HISS run on an O vacancy near the interface of Si4O5N2 on Si(001), 4.7 Å into the amorphous Si4O5N2 from interface 1 (remark: one site in one model; one charge is only metastable; the defect moves or rebonds away from this site; its rebonding leaves an atom further out short of a bond; the same calculation in HSE06 missed its lab check) finished: defect level (+2/+1) above EV of silicon = -0.20 eV
HSE run on interstitial oxygen near the interfaces of a HfO2/SiO2 bilayer dielectric on Si(110), SiO2/Si(110) interface 1 (upper Si face), 0.0 Å into the a-SiO2, bound to 2 Si in the +2 charge state and 2 Si in the 0 state (remark: one site in one model; one charge is only metastable; its rebonding leaves an atom further out short of a bond; a charge may be bound only by the small cell; this method missed its lab check) finished: defect level (+2/0) above EV of silicon = -0.66 eV, E_CBM(Si) − ε(+2/0) = 1.78 eV, ε(+2/0) − E_VBM, a-SiO2 = 2.88 eV, energy from the +2/0 transition level up to the amorphous SiO2 CBM = 4.59 eV, ε(+2/0) − E_VBM, a-HfO2 = 2.20 eV, energy from the +2/0 transition level up to the amorphous HfO2 CBM = 3.36 eV
r²SCAN run on a Si dangling bond (backed by two O and one Si) with added S near the interface of SiO2 on Si(110), 1.4 Å into the amorphous SiO2 from interface 1 (remark: one site in one model; one charge is only metastable; a lower structure may be missing; the passivant also bonds to other atoms; the same calculation in HSE06 missed its lab check) finished: defect level (+1/-1) above EV of silicon = -0.12 eV, defect level (0/-1) above EV of silicon = -0.29 eV